According to rSCAN, Bi2SnGeO7 (Imma) has an electron effective mass of 0.42 electron masses.